Computed values

compound  system  theory  remark  result
SiO2/Si(110) stack  Si atom (bonded to 1 F at 1.57 Å and 3 O at 1.58 to 1.61 Å; bonded to the added F; 4.3 Å into the amorphous SiO2 from the interface) at a Si dangling bond (backed by three O) with added F (charge 0; 4.6 Å into the amorphous SiO2 from the interface) in a stack  PBEsol ΔSCF on HSE06 geometries  atoms' shifts narrowly missed their lab check; one small model of the interface; the frozen core made Si's shifts 12% too large in test molecules; includes this model's interface dipole  core-level Si 2p binding-energy shift (relative to the mean line inside the Si without the defect) 3.74 eV; initial-state part of the Si 2p shift (relative to the mean line inside the Si without the defect) 1.28 eV; final-state (screening) part of the Si 2p shift (relative to the mean line inside the Si without the defect) 2.46 eV
SiO2 on 4H-SiC(11-20)  Si atom (bonded to 3 O at 1.59 to 1.63 Å and 1 Si at 2.39 Å; 1.1 Å from the defect's centre; 4.2 Å into the amorphous SiO2 from the interface) at an O vacancy (charge 0; 3.1 Å into the amorphous SiO2 from the interface) in a stack  r2SCAN ΔSCF on HSE06 geometries  atoms' shifts narrowly missed their lab check; one small model of the interface; the frozen core made Si's shifts 12% too large in test molecules  core-level Si 2p binding-energy shift (relative to the same atom without the defect) -0.70 eV